Simulation summary

reaction Rh(acac)3* → Rh(CH3C(O)CHC(CH2)O)(acac)2* + H* on Si-terminated MnP-type RhSi(011) (axes b < a < c), acac: acetylacetonate by rev-vdW-DF2 (remark: the barrier may be too low, as DFT didn't follow the whole path) → d(C–H) at the transition state for the bond being cleaved 1.78 Å, magnitude of the TS imaginary frequency with the slab atoms held fixed 243 cm^-1, net Bader charge on the adsorbate in the activated complex -1.41 e, ZPE(TS) − ZPE(reactant state) -0.16 eV
reactant complex of the gas-phase abstraction Ni(tmeda)Cl2 + CH3 → Ni(tmeda)Cl + CH3Cl, doublet; tmeda: tetramethylethylenediamine by ωB97M-V//ωB97X-D3(BJ) (remark: not checked against measurements; spin-contaminated) → H − H(separated reactants) at 298 K -54.2 kJ/mol
GaAs (gallium(III) arsenide) (F-43m), ordered alloy with boron at a site fraction x = 1/8 on the gallium sublattice, Ga7BAs8 (F-43m), uncharged cell, pure shear stress on (111) along [11-2], other stresses zero by r2SCAN → separation of the gallium–arsenic neighbours most extended by the load when sheared to 0% strain 2.483 Å, separation of the gallium–arsenic neighbours most extended by the load when sheared to 1.4% strain 2.486 Å, separation of the gallium–arsenic neighbours most extended by the load when sheared to 3.5% strain 2.492 Å, separation of the gallium–arsenic neighbours most extended by the load when sheared to 7% strain 2.504 Å, separation of the gallium–arsenic neighbours most extended by the load when sheared to 10.5% strain 2.518 Å, separation of the gallium–arsenic neighbours most extended by the load when sheared to 14% strain 2.535 Å
Mo3Si (trimolybdenum silicide) (Pm-3n), interstitial O atom, lowest-energy site, O referenced to gas-phase O2 by RPBE on rescaled r²SCAN geometries (remark: not checked against measurements) → energy of solution ΔE_sol (ZPE not included) 0.96 eV, E_sol incl. r2SCAN ZPE 1.03 eV
two-atom system of uncharged Y and Bi in free space, lowest state identified, spin-unrestricted SCF by scalar-relativistic r²SCAN → expectation value of S² at a separation of 2.4 Å 0.00, expectation value of S² at a separation of 2.6 Å 0.00
Si dangling bond (three O back bonds) near the SiO2/Si(001) interface (model 4), 3.3 Å into the amorphous SiO2 from interface 1, total charge 0, reaction: Si• + H2 → Si-H + H by r²SCAN + harmonic transition-state theory (remark: one path at one site in one model; the products have a lower arrangement; only H's modes are counted; no tunnelling; the same calculation in HSE06 missed its lab check) → deuterium kinetic isotope effect (kH/kD) for the backward reaction at 125 °C 2.0, deuterium kinetic isotope effect (kH/kD) for the backward reaction at 400 °C 1.7
amorphous SiO2 with 4.1 OH per nm², reaction O-H* + SiMe(NMe2)3 → O-SiMe(NMe2)2* + HNMe2 (SiMe(NMe2)3 = tris(dimethylamino)(methyl)silane), 1.45 nm² cell, gas at 10 Pa by transition-state theory on HSE06-D3(BJ)//r²SCAN+rVV10 (remark: r2SCAN+rVV10 missed its lab check on sticking probabilities; one patch of a glass that a learned potential made; the slab has a lower form) → log10 of the net rate per site in s⁻¹ at 150 °C, for this reaction in the absence of competing ones -1.0, log10 of the net rate per site in s⁻¹ at 250 °C, for this reaction in the absence of competing ones -1.6, log10 of the net rate per site in s⁻¹ at 350 °C, for this reaction in the absence of competing ones -2.0, log10 of the net rate per site in s⁻¹ at 450 °C, for this reaction in the absence of competing ones -2.3
acetylacetone (enol) adsorbed on bare Si(100), with buckled dimers (p(2×2)), coverage 0.85 per nm², reacted: split into C5H7O (on Si) and OH (on Si), 1 C-O bond opened by RPBE-D3//r²SCAN+rVV10 (remark: the same calculation in r2SCAN+rVV10 missed its lab check; other products may be lower) → energy change on reactive adsorption of the gas-phase molecule (negative if exothermic) -2.87 eV
dissociative attachment process e + MoO(OH) → O + Mo(OH)⁻ in the gas phase by PBE0-D3(BJ)//ωB97X-D3(BJ) (remark: not checked against measurements) → thermochemical reaction threshold ΔE(0 K) 5.89 eV
NH2/NH-terminated a-Si3N4 (4.3 NH2 nm⁻², 4.3 NH nm⁻²), etch step (*N)2(*NH)Si(NH2) + HF(g) → (*N)2SiF(NH2)···*NH2 (HF adding across the Si-N back bond (to *NH)), at the Si that starts bonded to N at 1.71, N at 1.71, N at 1.81 and N at 1.85 Å, 1.16 nm² cell by transition-state theory on RPBE//r²SCAN+rVV10 (remark: r2SCAN+rVV10 missed its lab check on barriers; a lower path may exist; its edge-sharing tetrahedra may be unusually reactive; one patch of a glass that a learned potential made; one site of one small amorphous model; the surface is metastable, as it has a lower form) → decadic logarithm of the barrier-crossing frequency per vacant site in s⁻¹ from the gas at 1 Torr and 250 °C -9.1, decadic logarithm of the barrier-crossing frequency per vacant site in s⁻¹ from the gas at 1 Torr and 600 °C -4.6, log₁₀[k(25 °C)/s⁻¹] for reaction from the adsorbed complex -16.8, log₁₀[k(250 °C)/s⁻¹] for reaction from the adsorbed complex -4.4, log₁₀[k(600 °C)/s⁻¹] for reaction from the adsorbed complex 2.2
freestanding anatase (I41/amd) TiO2 (101) slab with 4 cation layers, 2×1 in-plane cell, uptake of 1 NH3 per face per 39 Å² by LDA on r²SCAN+rVV10 geometries (remark: not checked against measurements) → surface formation energy (mean of both faces, relative to the crystal and free NH3 at 0 K) 0.2 J/m^2, E_ads per NH3 on the clean slab (negative if exothermic) -1.311 eV
Ta2B (ditantalum boride) (I4/mcm), r2SCAN-relaxed structure by r²SCAN + spin-orbit coupling (remark: the lattice has imaginary phonons at 295 K in one or more functionals) → mean Fermi velocity vF 5.07 ×10⁵ m/s